Simulation summary

compound	space group	system	method	remark	result
amorphous indium-gallium oxide (1:5 In:Ga)	-	O atom (bonded to 1 In and 2 Ga; 3.22 Å from the defect) at an O vacancy holding one H (charge +1; as H on metal; the missing O was bonded to 1 In and 2 Ga; nearest metals Ga at 1.6 Å, Ga at 2.0 Å, In at 2.5 Å, Ga at 3.3 Å and Ga at 3.6 Å)	LAK on r²SCAN geometries	such values missed their lab check; a learned potential made the glass	C_Q(¹⁷O) 4.70 MHz
an Al vacancy with added H near the interface of amorphous Al2O3 on amorphous InGaZnO4	-	1.8 Å into the amorphous Al2O3 from interface 1	DFT (r2SCAN)	one site in one model; not checked against measurements	binding energy with respect to atomic H (positive = exothermic binding), q = -1 → -1 5.15 eV
gaseous YCp2H	-	name: bis(cyclopentadienyl)hydridoyttrium	r²SCAN-D4//ωB97X-D3(BJ)	not checked against measurements	vertical IP 7.97 eV; first adiabatic ionization energy (cation relaxes to a rearranged structure) 6.80 eV; adiabatic electron affinity (AEA) 0.44 eV; negative-ion vertical detachment energy 0.51 eV
Ti grain-boundary diffusion in the (20-21)[1-210] symmetric tilt GB of HCP Ru	-	-	RPBE	the same calculation in r2SCAN missed its lab check	vacancy-mediated migration barrier of substitutional Ti on Ru sites along [1-210], as an Ti–vacancy pair 1.68 eV; vacancy-mediated migration barrier of substitutional Ti on Ru sites along [10-1-4], as an Ti–vacancy pair 2.97 eV
Hf₂Si₂O₅N₂ with an amorphous structure	-	reaction Si-O + NH3 → Si-NH2 + H-O of one molecule with one Si-O bond, reacting bond Si–O, d = 1.59 Å, one site picked for a low TS, attacked Si: 3 O, 1 N neighbours, leaving O: 1 Si, 1 Hf neighbours at 132° to the bond	r²SCAN on r²SCAN+rVV10 geometries	the same calculation in r2SCAN+rVV10 missed its lab check on reaction energies; a learned potential made the glass; other bonds change too; the search is unsure in glasses with a metal	overall reaction energy from the free gas molecule and guest-free glass to the product (negative if downhill) 0.28 eV
single Ag adatom on 1.5% biaxially tensile-strained Ni(111)	-	-	transition-state theory on RPBE	not checked against measurements; only a scale, as the barrier is under 3 kT	surface-diffusion hop rate per path, lowest-barrier direction, 25 °C 1.7e+11 s⁻¹; surface-diffusion hop rate per path, lowest-barrier direction, 100 °C 2.4e+11 s⁻¹; surface-diffusion hop rate per path, lowest-barrier direction, 250 °C 3.7e+11 s⁻¹; surface-diffusion hop rate per path, lowest-barrier direction, 400 °C 4.7e+11 s⁻¹
amorphous InGaZnO_x (In/Ga/Zn molar ratio 3/2/1)	-	O atom (bonded to 2 In and 1 Ga; 2.99 Å from the defect) at an O vacancy (charge 0; the missing O was bonded to 2 In and 1 Ga; nearest metals In at 1.7 Å, In at 1.9 Å, Ga at 2.6 Å, Ga at 3.1 Å and Ga at 3.4 Å)	DFT (r2SCAN)	not checked against measurements; a learned potential made the glass; with the core hole its sign may differ	O 1s binding energy shift in the initial-state approximation, relative to the O mean in the pristine film -0.08 eV; initial-state O 1s core-level binding energy shift relative to the same atom in the defect-free structure -0.05 eV
amorphous InGaZnO_x (In/Ga/Zn molar ratio 1/3/2)	-	H atom (neighbours Zn at 1.61 Å (which has 3 O), Ga at 1.79 Å (4 O); nearest O at 2.38 and 2.39 Å) at an O vacancy holding two H (charge 0; as two H on metals; the missing O was bonded to 1 Ga and 3 Zn; nearest metals Zn at 1.7 Å, Zn at 2.0 Å, Ga at 2.3 Å, Zn at 2.9 Å and Ga at 3.2 Å)	DFT (r2SCAN)	such values missed their lab check, which had only other elements; a learned potential made the glass	²H quadrupole coupling constant C_Q 0.056 MHz; quadrupole asymmetry parameter η 0.49
Sb atom inserted into amorphous SiBCN containing 8% H	-	charge +4 e, most stable site in each amorphous cell, cell-averaged	DFT (r2SCAN)	this method missed its lab check; the glass is a bond-switching model; the guest binds to a flaw of the glass in some cells	minimum interatomic distance to Sb 2.13 Å
Ge(100)-(2×1), with one SH and one H on each dimer, and every SH on the same side of the row	-	surface S atom (bonded to Ge, and to W of the adsorbate; 0.1 Å above the adsorbate-free surface's top heavy atom) beside the adsorbed product of the step S-H* + WF6 → S-WF5* + HF, coverage 0.78 per nm²	r²SCAN on r²SCAN+rVV10 geometries	the product may have lower forms	Bader charge on S in the ground state -0.69 e
F_O in amorphous In-Ga-Zn-O (In:Ga:Zn = 2:3:1)	-	O position, pre-defect bond distances (Å): 1.91 (Ga), 1.95 (Zn), 1.98 (Zn), 2.20 (In)	HISS	a learned potential made the glass; not checked against measurements; one site in one model; a lower form of another sort isn't counted	O vacancy filling energy relative to ½F₂ (q = 0 empty, q = +1 filled, EF at the CBM, negative if exothermic) -3.80 eV; O vacancy filling energy relative to ½F₂ (q = +2 empty, q = +1 filled, EF at the CBM, negative if exothermic) -5.93 eV
β-Si3N4(0001) with 6.0 NH2 and 6.0 NH per nm²	-	band of the N-H stretch of hydrogen-bonded NH bonded to two Si (the lower in wavenumber of 2 such; one mode per cell) at the reacting site after the step N-H* + SiHCl3 → N-SiHCl2* + HCl, 1.5 nm² cell	rev-vdW-DF2	such values missed their lab check in r2SCAN+rVV10; the product may have lower forms	ν̃_harm 3089 cm⁻¹
amorphous gallium-zinc oxide (1:1 Ga:Zn)	-	O atom (bonded to 1 Ga and 2 Zn; 2.67 Å from the defect) at an O vacancy holding one H (charge -1; as H on metal; the missing O was bonded to 1 Ga and 2 Zn; nearest metals Zn at 1.5 Å, Zn at 2.1 Å, Ga at 2.7 Å, Ga at 2.9 Å and Ga at 3.4 Å)	HSE06 on r²SCAN geometries	such values missed their lab check; a learned potential made the glass; metals trap two of the electrons	C_Q(¹⁷O) 5.11 MHz
α-AlF₃(01-12) with one extra AlF₃ formula unit	-	reaction Al(acnac)2* + F* → AlF(acnac)2(g) (acnac = 4-iminopent-2-en-2-olate) at the added Al atom (originally bonded to 5 F), 1.92 nm² surface cell	rev-vdW-DF2//r²SCAN+rVV10	not checked against measurements	desorption energy (E_des) of the etch product 3.12 eV
wurtzite AlN	P63mc	Sc on Al's site next to a vacancy of N, charge +2, spin 1/2, about Cs symmetry, nucleus: Al with 3 N at 1.82 to 1.84 Å, 3.43 Å from the atom with the most spin	r²SCAN on HSE06 geometries	the isotropic part lacks core polarization	isotropic component of the aluminum-27 hyperfine interaction -6.48 MHz; ²⁷Al dipolar hyperfine coupling b (A∥ = a_iso + 2b) 1.69 MHz
amorphous InGaZnO_x (In/Ga/Zn molar ratio 2/1/3)	-	Ga atom (bonded to 4 O; 3.99 Å from the defect) at an O vacancy (charge 0; the missing O was bonded to 1 In, 1 Ga and 2 Zn; nearest metals Zn at 1.6 Å, Zn at 1.6 Å, In at 2.0 Å, Ga at 2.3 Å and Zn at 3.3 Å)	HSE06 on r²SCAN geometries	such values missed their lab check; a learned potential made the glass	⁷¹Ga C_Q 13.5 MHz
NbAl3	I4/mmm	D022 structure, under a constant hydrostatic tension of 2 GPa, in tension along [001], other stresses relaxed, stress and strain counted from the hydrostatic state	DFT (r2SCAN)	past the first instability in r2SCAN	minimum phonon frequency over q-points commensurate with a small supercell at a tensile strain of 17.5% (excluding acoustic modes at Γ, imaginary given as negative) -1.68 THz; minimum phonon frequency over q-points commensurate with a small supercell at a tensile strain of 20% (excluding acoustic modes at Γ, imaginary given as negative) -2.70 THz
clean (101)-oriented anatase-type TiO₂ surface	-	C atom (bonded to H and 2 C; one of 2 alike) of intact adsorbed thiophene, at a coverage of 0.86/nm²	r²SCAN on r²SCAN+rVV10 geometries	-	Bader charge on C in the ground state 0.10 e; Bader atomic charge q(C) in the core-hole final state, hole charge counted -1.20 e; adsorbate's uptake of Bader electrons in response to core ionisation (overstates the charge transfer) 0.11
bare Ta(110) surface	-	reaction AlMe2(OiPr) → AlMe(OiPr)* + Me* (dissociative adsorption), 1.23 nm² surface cell	transition-state theory on rev-vdW-DF2//r²SCAN+rVV10	r2SCAN+rVV10 missed its lab check on barriers; a barrierless path may exist; a lower path may exist; the saddle may be that of another motion	base-10 logarithm of the rate constant (s⁻¹) at 100 °C, with the adsorbed state as the initial state 11.8; base-10 logarithm of the rate constant (s⁻¹) at 200 °C, with the adsorbed state as the initial state 12.1
C-type Dy₂O₃	-	substitutional Cr impurity at the Dy site, at the 8a Wyckoff position with 6 O nearest neighbours, average distance 2.28 Å	DD-RSH-CAM	less sure for a partly filled d or f shell; the host's gap may be too wide; this method missed its lab check	trap level Et − Ev (2+/+) 1.23 eV; trap depth Ec − Et (2+/+) 5.49 eV; trap level Et − Ev (+/0) 1.60 eV; trap depth Ec − Et (+/0) 5.12 eV; trap level Et − Ev (0/-) 5.24 eV; trap depth Ec − Et (0/-) 1.48 eV
m-HfO₂	-	pair made of a substitutional Ba impurity at the Hf site and a substitutional C impurity at the O site, charge +1, spin 1/2, on the O site with 3 Hf at a mean 2.08 Å, about C1 symmetry, nucleus: O with 1 C at 1.42 Å and 3 Hf at 2.21 to 2.35 Å, 1.42 Å from the atom with the most spin	hybrid DFT (HSE06)	this charge is never the stable one	isotropic part of the ¹⁷O hyperfine tensor -13.3 MHz; anisotropic ¹⁷O hyperfine coupling constant b (A∥ = a + 2b) -14.2 MHz; ¹⁷O CQ -7.51 MHz; η 0.50; spin-up minus spin-down electron count in the atom's Voronoi cell 0.085 electrons; integrated s spin density inside the atomic PAW sphere 0.002 electrons
reaction Co(iPr-amd)2* → Co(CH3CH(CH3)NC(CH3)NC(CH3)CH3)(iPr-amd)* + H* on Co/Si-terminated CoSi(100) precovered with 2.6 CH3 per nm²	-	1.56 nm² cell, iPr-amd: N,N'-diisopropylacetamidinate	harmonic transition-state theory on r²SCAN+rVV10//rev-vdW-DF2	the same calculation in rev-vdW-DF2 missed its lab check on clean surfaces' barriers; the barrier may be far too high, as the path may not begin at the reactant's lowest pose; the energy of spin polarization is rev-vdW-DF2's; the slab's lower magnetic state isn't used; may be too fast, as any rise to the separated fragments isn't counted; may be bound too weakly, as this method favours another spin	log₁₀ of the reaction probability per gas-surface collision at 300 °C, without blocking by the layer 0.0
CuCl(110) slab	-	reaction Cu* + Cl* + 2 PEt3(g) → Cu vacancy + CuCl(PEt3)2(g) at a top Cu atom (originally bonded to 3 Cl), 1.60 nm² surface cell	rev-vdW-DF2//r²SCAN+rVV10	not checked against measurements; the whole slab distorted, so it may not be the real surface	net reaction energy per atom removed -0.72 eV
the reaction Ta((CH3)3CN)(N(CH3)2)3(NH3)* → Ta((CH3)3CN)(HN(CH3)2)(N(CH3)2)2(NH2)* on N-terminated ε-TaN(10-11)	-	-	optB88-vdW//rev-vdW-DF2	this method puts whole depositions too far uphill; a pose with a barely broken bond is lower	reaction energy with each species adsorbed separately -0.62 eV
IrSi	Pnma	freestanding (001) thin film (t = 3.14 nm), slab of 40 atomic planes cleaved to leave Si 0.89 Å above the underlying Ir plane on each face, conduction along [010] at 300 K	PBEsol + non-self-consistent spin-orbit coupling on rescaled r²SCAN geometries	not checked against measurements	ballistic conductance per unit width for a Fermi level shift of -0.2 eV 19.6 G₀/nm; ballistic conductance per unit width for a Fermi level shift of -0.1 eV 25.3 G₀/nm; ballistic conductance per unit width for a Fermi level shift of +0.1 eV 25.8 G₀/nm; ballistic conductance per unit width for a Fermi level shift of +0.2 eV 24.9 G₀/nm
wurtzite GaN with Zn on 6.25% of the cation sites and W on 2.08% of the cation sites	-	stress-free, one quasi-random Ga44Zn3WN48 cell, uniform polarization reversal through the layered hexagonal structure	DFT (r2SCAN)	not checked against measurements	transition-state energy for polarization switching, relative to the initial polar state 435.9 meV per formula unit; energy of the switched state relative to the initial state, with the dopant sites unchanged -3.3 meV per formula unit; Ps along c (ΔP/2) 132.5 μC/cm2
the reaction Co(iPr-amd)2(g) + 17/10 SiH4(g) → Co(s) + 17/10 SiH3N(C(CH3)(NCH(CH3)2))(CH(CH3)2)(g) + 1/4 CH3CH2CH3(g) + 3/5 HCN(g) + 21/20 CH4(g)	-	iPr-amd: N,N'-diisopropylacetamidinate	RPBE//rev-vdW-DF2	this method missed its lab check, putting depositions too far uphill	electronic reaction energy ΔEr -1.99 eV; Gibbs reaction energy at 200 °C, all gases at 1 bar each -2.75 eV; Gibbs reaction energy at 300 °C, all gases at 1 bar each -2.92 eV; Gibbs reaction energy at 400 °C, all gases at 1 bar each -3.09 eV
alpha-Al₂O₃	-	pair made of a substitutional Zn impurity at the Al site and an Al vacancy, charge -2, spin 1, about C1 symmetry, nucleus: Al with 6 O at 1.80 to 2.06 Å, 1.87 Å from the atom with the most spin	r²SCAN on HSE06 geometries	-	²⁷Al CQ 1.52 MHz; spin-up minus spin-down electron count in the atom's Voronoi cell -0.005 electrons
a Si vacancy near the interface of SiO2 on Si(111)	-	8.0 Å into the Si from interface 1, at a site bonded to 4 Si, Fermi level at the VBM of Si, against Si	DFT (r2SCAN)	one site in one model; not checked against measurements	ΔHf (q = +2) 4.31 eV; ΔHf (q = +1) 4.01 eV; ΔHf (q = 0) 3.88 eV; ΔHf (q = -2) 5.11 eV
amorphous gallium-zinc oxide (1:2 Ga:Zn)	-	Zn atom (bonded to 4 O; 3.00 Å from the defect) at interstitial H (charge -1; as H on metal; nearest metals Zn at 1.6 Å, Zn at 2.0 Å, Zn at 2.7 Å, Zn at 2.9 Å and Zn at 3.0 Å)	DFT (r2SCAN)	not checked against measurements; a learned potential made the glass; usually not the lowest form at this charge; includes a lasting rearrangement of the glass; without the cell's charged background, about 0.2 eV higher per unit of positive charge; with the core hole its sign may differ	Zn 1s binding energy shift in the initial-state approximation, relative to the Zn mean in the pristine film 0.15 eV; initial-state Zn 1s core-level binding energy shift relative to the same atom in the defect-free structure 0.13 eV
reaction of HF with Ga(OH)₂(H₂O)–PH₂ (model compound for GaP) that cleaves the Ga–P linkage in aqueous solution	-	explicit solvation by 3 extra waters, 1 molar etchant, direct channel, not via an adduct	r²SCAN-D4/SMD//B3LYP-D4	this method missed its lab check; the metal has fewer neighbors than in many solids, so may react far more easily than its film; the metal may hold too few waters; ωB97M-V's barriers on metals are below measured ones	Gibbs energy of activation at 25 °C taken as the largest increase from the reactants or any preceding minimum on or off the reaction path 63.1 kJ/mol; decadic logarithm of the Eyring–Polanyi rate per bond in s⁻¹ at 25 °C with etchant at 1 mol dm⁻³ 1.7
ferroelectric LiTaO₃	-	substitutional Rh impurity at the Ta site	hybrid DFT (HSE06)	this charge state isn't settled	nearest-neighbor Rh-O distance (charge state +3) 1.79 Å; off-center distance of the Rh dopant, charge state +3 0.18 Å; nearest-neighbor Rh-O distance (charge state +2) 1.81 Å; off-center distance of the Rh dopant, charge state +2 0.14 Å; nearest-neighbor Rh-O distance (charge state +1) 1.83 Å; off-center distance of the Rh dopant, charge state +1 0.02 Å